{"compound": "RhCo2Al3", "space_group": "No. 123", "system": "(110)-oriented surface, film thickness 6.1 Å", "method": "DFT (PBEsol)", "mean distance to the nearest neighbour [Å]": 2.442, "distance between the film's outermost nuclei [Å]": 4.218, "shortest distance between two atoms [Å]": 2.364}
{"compound": "Au4AgSn", "space_group": "C2/m", "system": "(100) surface, 9.6 Å film", "method": "DFT (r2SCAN)", "mean distance to the nearest neighbour [Å]": 2.887, "distance between the film's outermost nuclei [Å]": 7.468, "shortest distance between two atoms [Å]": 2.864}
{"compound": "Ta3W4Mo", "space_group": "P4/mmm", "system": "(110) surface, 9.0 Å film", "method": "DFT (r2SCAN)", "mean distance to the nearest neighbour [Å]": 2.710, "distance between the film's outermost nuclei [Å]": 6.758, "shortest distance between two atoms [Å]": 2.655}
{"compound": "Sc2PBi", "space_group": "P63/mmc", "system": "(11-20) surface, 3.8 Å film", "method": "DFT (r2SCAN)", "mean distance to the nearest neighbour [Å]": 2.639, "distance between the film's outermost nuclei [Å]": 3.176, "shortest distance between two atoms [Å]": 2.542}